compound  symmetry  case  theory  remark  result
B1 C1 Co1 Cu1  Amm2, no. 38  Ru substitutional on Co (Ru_Co), 1 of 8 replaced  GGA-PBEsol  -  lattice constant a 2.709 Å; lattice constant b 3.316 Å; lattice constant c 7.292 Å; mean distance from the doped site to its 7 nearest neighbours 2.261 Å; change in volume per atom 1.636 %
ordered Mg0.5Zn0.5O  P3m1, no. 156  N substitutional on O (N_O) (next to 1 Mg and 3 Zn), biaxial ε_∥ = +2.4% on (0001), 5.56% N  WC  -  net spin moment of the cell 1 μB; largest spin moment on one atom 0.661 μB
LiC6  P6/mmm  (10-10) surface, 3.7 Å film  GGA-PBEsol  -  mean distance to the nearest neighbour 1.465 Å; distance between the film's outermost nuclei 2.350 Å; shortest distance between two atoms 1.287 Å
ordered WS0.5SeTe0.5  Cm, no. 8  nanosheet, 2-layer-thick film  r2SCAN+D3(BJ)  -  mean distance to the nearest neighbour 2.501 Å; height between the outermost atoms 10.24 Å; mean spacing of the layers 6.726 Å
mercury (Hg)  -  (101)-oriented film, ~12 Å thick, outermost Hg replaced by Cd  PBEsol+SOC  -  calculated band gap 0.0 eV
Al1 As1 B2 Sb2  P3m1, no. 156  neutral As interstitial (As_i), relative to the pure elements, supercell of 24 atoms  r2SCAN meta-GGA  doubtful: it includes the strain energy of another functional's geometry  formation energy 3.9 eV
ordered ZrSnS2Te0.5Se1.5  -  nanosheet  GGA-PBE  doubtful: it includes the strain energy of another functional's geometry  energy of mixing from ZrSnS2Se2 and ZrSnS2Te2 as such sheets -0.107 meV/atom
(10-10)-oriented Pt1 Se1 Te1 surface  P-3m1, no. 164  6.8 Å thin film  GGA-PBE  doubtful: it includes the strain energy of another functional's geometry  surface energy 0.3 J/m²